DFT results

Within SevenNet-l3i5 (machine-learned potential), Sc3AlGa4O12 (R3) is found to have a volume of 10.6 Å³/atom. LaSi2NbO8 (I-4m2, #119) was studied in MACE-MPA-0 (machine-learned potential), where its volume equals 12.3 Å³/atom.